Calculated properties

r²SCAN gives Mn at the Σ3 STGB (boundary plane (111), tilt axis [1-10]) in bcc Mo (GB solute coverage = 1.45 atoms nm⁻²) (remark: this method missed its lab check) a segregation energy at the most stable site, relative to the most stable site in bulk Mo (negative = bound) of -0.56 eV.